Computed values

We ran r²SCAN on a Zn atom (bonded to 4 O; 2.98 Å from the defect) at an O vacancy holding one H (charge +1; as H on metal; the missing O was bonded to 4 Zn; nearest metals Zn at 1.8 Å, Zn at 2.0 Å, Zn at 2.5 Å, Zn at 3.0 Å and Ga at 3.0 Å) in amorphous gallium-zinc oxide (1:2 Ga:Zn) (remark: not checked against measurements; a learned potential made the glass; without the cell's charged background, about 0.2 eV higher per unit of positive charge; with the core hole its sign may differ) and found that its initial-state Zn 1s core-level binding energy shift relative to the Zn average in the defect-free film is 0.23 eV and its ΔEB(Zn 1s, initial state) with respect to the same site in the defect-free cell is 0.02 eV. When a Zn atom (bonded to 4 O; 3.13 Å from the defect) at an O vacancy holding one H (charge +1; as H on metal; the missing O was bonded to 1 In, 1 Ga and 2 Zn; nearest metals Zn at 1.7 Å, Zn at 1.9 Å, Ga at 2.2 Å, In at 2.5 Å and Zn at 3.1 Å) in a-InGaZnO4 (low density, 4.75 g/cc) is calculated with r²SCAN (remark: not checked against measurements; a learned potential made the glass; without the cell's charged background, about 0.2 eV higher per unit of positive charge; with the core hole its sign may differ), the initial-state Zn 1s core-level binding energy shift relative to the Zn average in the defect-free film is 0.50 eV and the ΔEB(Zn 1s, initial state) with respect to the same site in the defect-free cell is -0.10 eV. We ran r²SCAN on a Zn atom (neighbours O at 1.92, 1.97 and 2.04 Å; H at 1.67 Å; nearest metal In at 3.07 Å; 1.67 Å from the defect) at an O vacancy holding one H (charge -1; as H on metal; the missing O was bonded to 3 In and 1 Zn; nearest metals Zn at 1.9 Å, In at 2.2 Å, In at 2.6 Å, In at 3.1 Å and Zn at 3.7 Å) in non-crystalline In–Ga–Zn oxide with [In]:[Ga]:[Zn] = 1:1:2 (remark: not checked against measurements; a learned potential made the glass; metals trap two of the electrons, and in HSE06 such forms are almost never as stable as charge +1; includes a lasting rearrangement of the glass; without the cell's charged background, about 0.2 eV higher per unit of positive charge; with the core hole its sign may differ) and found that its initial-state Zn 1s core-level binding energy shift relative to the Zn average in the defect-free film is 0.59 eV and its ΔEB(Zn 1s, initial state) with respect to the same site in the defect-free cell is 0.52 eV. We ran r²SCAN on a Zn atom (bonded to 4 O; 3.83 Å from the defect) at an O vacancy (charge +2; the missing O was bonded to 1 In, 1 Ga and 2 Zn; nearest metals Zn at 2.6 Å, Zn at 2.9 Å, Ga at 3.1 Å, In at 3.1 Å and In at 3.4 Å) in non-crystalline In–Ga–Zn oxide with [In]:[Ga]:[Zn] = 3:1:2 (remark: not checked against measurements; a learned potential made the glass; includes a lasting rearrangement of the glass; without the cell's charged background, about 0.2 eV higher per unit of positive charge; with the core hole its sign may differ) and found that its initial-state Zn 1s core-level binding energy shift relative to the Zn average in the defect-free film is 0.09 eV and its ΔEB(Zn 1s, initial state) with respect to the same site in the defect-free cell is -0.18 eV. When a Zn atom (bonded to 4 O; 3.16 Å from the defect) at interstitial H (charge -1; as H on metal; nearest metals Zn at 1.6 Å, In at 2.1 Å, Zn at 2.5 Å, Ga at 2.5 Å and Zn at 3.2 Å) in non-crystalline In–Ga–Zn oxide with [In]:[Ga]:[Zn] = 2:1:2 is calculated with r²SCAN (remark: not checked against measurements; a learned potential made the glass; usually not the lowest form at this charge; includes a lasting rearrangement of the glass; without the cell's charged background, about 0.2 eV higher per unit of positive charge; with the core hole its sign may differ), the initial-state Zn 1s core-level binding energy shift relative to the Zn average in the defect-free film is -0.29 eV and the ΔEB(Zn 1s, initial state) with respect to the same site in the defect-free cell is -0.16 eV. When a Zn atom (bonded to 4 O; to 5 O without the defect; 3.53 Å from the defect) at interstitial H (charge -1; as a hydroxyl; nearest metals Ga at 2.5 Å, In at 2.6 Å, In at 2.7 Å, Ga at 2.8 Å and In at 3.1 Å) in non-crystalline In–Ga–Zn oxide with [In]:[Ga]:[Zn] = 4:1:1 is calculated with r²SCAN (remark: not checked against measurements; a learned potential made the glass; metals trap two of the electrons, and in HSE06 such forms are almost never as stable as charge +1; includes a lasting rearrangement of the glass; without the cell's charged background, about 0.2 eV higher per unit of positive charge; with the core hole its sign may differ), the initial-state Zn 1s core-level binding energy shift relative to the Zn average in the defect-free film is -0.21 eV and the ΔEB(Zn 1s, initial state) with respect to the same site in the defect-free cell is -0.28 eV. We ran r²SCAN on a Zn atom (bonded to 4 O; 3.82 Å from the defect) at interstitial H (charge -1; as a hydroxyl; nearest metals Zn at 2.2 Å, In at 2.5 Å, In at 2.6 Å, Ga at 2.7 Å and Zn at 2.7 Å) in non-crystalline In–Ga–Zn oxide with [In]:[Ga]:[Zn] = 2:2:1 (remark: not checked against measurements; a learned potential made the glass; metals trap two of the electrons, and in HSE06 such forms are almost never as stable as charge +1; includes a lasting rearrangement of the glass; without the cell's charged background, about 0.2 eV higher per unit of positive charge; with the core hole its sign may differ) and found that its initial-state Zn 1s core-level binding energy shift relative to the Zn average in the defect-free film is -0.12 eV and its ΔEB(Zn 1s, initial state) with respect to the same site in the defect-free cell is -0.09 eV. We ran r²SCAN on a Zn atom (bonded to 4 O; 2.07 Å from the defect) at an O vacancy (charge +2; the missing O was bonded to 4 Zn; nearest metals Zn at 1.9 Å, Zn at 2.0 Å, Zn at 2.1 Å, Zn at 2.5 Å and Zn at 2.9 Å) in amorphous In-Zn oxide (In:Zn = 1:5) (remark: not checked against measurements; a learned potential made the glass; without the cell's charged background, about 0.2 eV higher per unit of positive charge; with the core hole its sign may differ) and found that its initial-state Zn 1s core-level binding energy shift relative to the Zn average in the defect-free film is 0.33 eV and its ΔEB(Zn 1s, initial state) with respect to the same site in the defect-free cell is 0.00 eV. We ran r²SCAN on a Zn atom (bonded to 4 O; 2.23 Å from the defect) at an O vacancy (charge +2; the missing O was bonded to 2 In and 2 Zn; nearest metals In at 2.2 Å, Zn at 2.2 Å, Zn at 2.2 Å, In at 2.3 Å and Zn at 3.6 Å) in non-crystalline In–Ga–Zn oxide with [In]:[Ga]:[Zn] = 5:1:6 (remark: not checked against measurements; a learned potential made the glass; includes a lasting rearrangement of the glass; without the cell's charged background, about 0.2 eV higher per unit of positive charge; with the core hole its sign may differ) and found that its initial-state Zn 1s core-level binding energy shift relative to the Zn average in the defect-free film is 0.14 eV and its ΔEB(Zn 1s, initial state) with respect to the same site in the defect-free cell is 0.28 eV. When a Zn atom (bonded to 3 O and 1 H; to 4 O without the defect; 1.73 Å from the defect) at interstitial H (charge -1; as H on metal; nearest metals Zn at 1.6 Å, Zn at 1.7 Å, Zn at 2.6 Å, Zn at 2.6 Å and Zn at 2.8 Å) in amorphous indium-zinc oxide (1:3 In:Zn) is calculated with r²SCAN (remark: not checked against measurements; a learned potential made the glass; usually not the lowest form at this charge; includes a lasting rearrangement of the glass; without the cell's charged background, about 0.2 eV higher per unit of positive charge; with the core hole its sign may differ), the initial-state Zn 1s core-level binding energy shift relative to the Zn average in the defect-free film is 0.17 eV and the ΔEB(Zn 1s, initial state) with respect to the same site in the defect-free cell is 0.41 eV. When a Zn atom (bonded to 4 O; 2.37 Å from the defect) at interstitial H (charge +1; as a hydroxyl; nearest metals Zn at 2.4 Å, In at 2.5 Å, In at 2.8 Å, In at 3.0 Å and In at 3.1 Å) in non-crystalline In–Ga–Zn oxide with [In]:[Ga]:[Zn] = 5:1:3 is calculated with r²SCAN (remark: not checked against measurements; a learned potential made the glass; without the cell's charged background, about 0.2 eV higher per unit of positive charge; with the core hole its sign may differ), the initial-state Zn 1s core-level binding energy shift relative to the Zn average in the defect-free film is -0.27 eV and the ΔEB(Zn 1s, initial state) with respect to the same site in the defect-free cell is 0.13 eV. When a Zn atom (bonded to 4 O; 1.80 Å from the defect) at an O vacancy (charge +2; the missing O was bonded to 2 In and 2 Zn; nearest metals Zn at 1.8 Å, Zn at 2.1 Å, In at 2.3 Å, In at 2.7 Å and Ga at 3.3 Å) in non-crystalline In–Ga–Zn oxide with [In]:[Ga]:[Zn] = 2:1:1 is calculated with r²SCAN (remark: not checked against measurements; a learned potential made the glass; includes a lasting rearrangement of the glass; without the cell's charged background, about 0.2 eV higher per unit of positive charge; with the core hole its sign may differ), the initial-state Zn 1s core-level binding energy shift relative to the Zn average in the defect-free film is 0.40 eV and the ΔEB(Zn 1s, initial state) with respect to the same site in the defect-free cell is -0.07 eV.